Simulation summary

At the optB86b-vdW level, single-layer WS2 on top of polar single-layer α-In2Se3 (√7×√7 on 2×2 cells, rotated by 19°, the polar layer strained to fit, the polar layer's dipole towards WS2, which lies on its fourfold side) (remark: not checked against measurements) shows a conduction band offset of WS2 relative to the polar layer of 0.704 eV and a vacuum-aligned CBM of WS2 (vacuum reference below the polar layer) of -5.111 eV.